Calculated properties

Crystal; Case; Method; Remark; Result
reaction Ir(EtCp)(CO)2* + H* → Ir(CO)2* + EtCpH* on Ir(111); EtCpH: 1-ethylcyclopentadiene; harmonic transition-state theory on RPBE//rev-vdW-DF2; "an adsorbate's ring lies on the surface, and has nearly left its metal; the saddle is only one stage's, and another may be higher; DFT didn't follow the whole path"; "log10 of the forward rate coefficient in s⁻¹ per surface site at 200 °C, for unit coverages of the reactants -5.0; log10 of the forward rate coefficient in s⁻¹ per surface site at 300 °C, for unit coverages of the reactants -2.0; log10 of the forward rate coefficient in s⁻¹ per surface site at 400 °C, for unit coverages of the reactants 0.1"
loss of H from Rh(acac)(CO)2* to give Rh(CH3C(O)CHC(CH2)O)(CO)2* and H* on Rh(111) precovered by Al at 11.4 per nm²; 1.57 nm² cell, acac: acetylacetonate; harmonic transition-state theory on RPBE//rev-vdW-DF2; "the surface itself rearranges; a bond is so stretched that an adsorbate may be little more than its pieces; it may split as it lands; the layer has a lower arrangement that the search missed; the search may have missed a lower arrangement of the layer; may be too fast, as any rise to the separated fragments isn't counted; further bonds break past the saddle"; "log10 k_fwd (s⁻¹) at 200 °C 0.4; log10 k_fwd (s⁻¹) at 300 °C 2.7; log10 k_fwd (s⁻¹) at 400 °C 4.3"
HCOOH* → HCO* + OH* step on acac-precovered Ru(0001) (2.5 acac nm⁻²); 1.59 nm² cell, acac: acetylacetonate; harmonic transition-state theory on optB88-vdW//rev-vdW-DF2; the same calculation in rev-vdW-DF2 missed its lab check on clean surfaces' barriers; "log10 k_fwd (s⁻¹) at 200 °C 12.8; log10 k_fwd (s⁻¹) at 300 °C 12.9; log10 k_fwd (s⁻¹) at 400 °C 13.0"
(CH3)3CNH2* → CH3C(CH2)(CH3)NH2* + H* on Mo(110) precovered with 1.8 CH2CHCHCH2/nm²; 1.12 nm² cell; harmonic transition-state theory on r2SCAN+rVV10//rev-vdW-DF2; "the same calculation in rev-vdW-DF2 missed its lab check on clean surfaces' barriers; the layer has a lower arrangement that the search missed; may be too fast, as any rise to the separated fragments isn't counted"; "log10 k_fwd (s⁻¹) at 200 °C 7.3; log10 k_fwd (s⁻¹) at 300 °C 8.1; log10 k_fwd (s⁻¹) at 400 °C 8.8"
the reaction Ni(tmeda)Cl2* → Ni(tmeda)Cl* + Cl* on Al/Ni-terminated NiAl(110) precovered with 21.9 Ni per nm²; 1.64 nm² cell, tmeda: tetramethylethylenediamine; harmonic transition-state theory on RPBE//rev-vdW-DF2; "may include the slab's own magnetism; the program warned about an electronic state; an adsorbed state may be short-lived; may be too fast, as any rise to the separated fragments isn't counted; may be bound too weakly, as this method favours another spin; further bonds break past the saddle"; "log10 k_fwd (s⁻¹) at 200 °C 12.0; log10 k_fwd (s⁻¹) at 300 °C 12.1; log10 k_fwd (s⁻¹) at 400 °C 12.2"